Computed values

[LDA] Ca2InGa3P4 (#156): cell volume per atom = 20.8 Å3/atom
[HSEsol] NaMg2AlTe4 (#82): calculated Eg = 2.71 eV